[r2SCAN+D3(BJ)] trigonal F2O6P2Ti (space group P-3m1), -1.5% biaxial strain in the (0001) plane: E_strained − E_unstrained = 4.733 meV/atom, mean in-plane normal stress in the tension-positive convention = -4.026 GPa
[r²SCAN] NiBi2 (space group C2/m), +0.8% uniaxial strain along [001] (remark: without LO-TO splitting): maximum zone-center phonon frequency (no LO-TO splitting) = 213 cm^-1
[WC] monoclinic Ag2Au3 (space group C2/m), at 2 GPa: DOS near EF (about ±0.2 eV) = 0.254 states/eV per atom
[HSE06+BSE] rhombohedral BBr2O3RbZn2 (space group R32): Eb^exc of the direct-exciton ground state = 1.023 eV, lowest bright exciton energy = 4.555 eV, refractive index at 589 nm including excitonic effects = 1.713
[PBEsol] tetragonal CdMg5Sn2Zn4 (space group I4/mmm): volume per atom = 19.3 A^3/atom
[r²SCAN] tetragonal ordered Ta2Si0.75Ge0.25 (space group P422) (remark: without LO-TO splitting): maximum zone-center phonon frequency (no LO-TO splitting) = 433 cm^-1
[AM05] cubic Co3Pt (space group Pm-3m): E_form = -0.04 eV per atom
[AM05] orthorhombic Ni4SnY (space group Cmmm): DOS near EF (about ±0.4 eV) = 0.831 states/eV per atom
[MACE-MPA-0+D3(BJ) (machine-learned potential)] CaZrO3 (space group R-3c) (remark: without LO-TO splitting): maximum zone-center phonon frequency (no LO-TO splitting) = 762 cm^-1
[HSE06] hexagonal BrI2K (space group P63/mmc): calculated lowest direct band-gap energy E_dir = 2.576 eV
[MACE-MPA-0 (machine-learned potential)] MnPt8 (space group I4/mmm): bulk modulus = 242 GPa
[r²SCAN] Sc3CuO6 (space group P-1) (remark: without LO-TO splitting): maximum zone-center phonon frequency (no LO-TO splitting) = 682 cm^-1